DFT results

H-terminated Si(111) (one H per surface Si) after addition of 5.2 HF per nm², recoil ejection of F from the surface, PKA: outermost F with 1 F–Si bond to the surface, E_PKA = 8.741 eV, direction: outward normal, cell: 1.15 nm², temperature: 0 K, one trajectory by r2SCAN molecular dynamics -> F_restoring on F at t = 5.89 fs 4.18 eV/Å, F_restoring on F at t = 12.63 fs 3.81 eV/Å, F_restoring on F at t = 20.68 fs 2.95 eV/Å, F_restoring on F at t = 29.68 fs 1.85 eV/Å, F_restoring on F at t = 41.68 fs 1.10 eV/Å, F_restoring on F at t = 55.18 fs 0.63 eV/Å
initially bare cubic TaN(100), then modified (added F: 1.3 per nm²), recoil ejection of F from the surface, PKA: outermost F with 1 F–Ta bond to the surface, E_PKA = 6.29 eV, direction: outward normal, cell: 0.77 nm², temperature: 0 K, one trajectory by r2SCAN molecular dynamics (remark: the fragment may still share charge with the slab where its flight was stopped) -> F_restoring on F at t = 7 fs 3.16 eV/Å, F_restoring on F at t = 15.13 fs 2.29 eV/Å, F_restoring on F at t = 23.03 fs 1.60 eV/Å, F_restoring on F at t = 33.92 fs 0.85 eV/Å, F_restoring on F at t = 46.02 fs 0.45 eV/Å
(100) surface of molybdenum, initially bare, with 10.1 fluorine atoms added per square nanometer, recoil ejection of F from the surface, single trajectory, topmost F bonded to 2 Mo atoms of the slab and given 5.968 eV of kinetic energy along the outward normal, 0.79 nm² supercell, T = 0 K by r2SCAN molecular dynamics -> F_restoring on F at t = 7.12 fs 2.92 eV/Å, F_restoring on F at t = 15.32 fs 2.74 eV/Å, F_restoring on F at t = 23.57 fs 2.04 eV/Å, F_restoring on F at t = 35.72 fs 0.99 eV/Å, F_restoring on F at t = 50.2 fs 0.46 eV/Å, F_restoring on F at t = 63.61 fs 0.30 eV/Å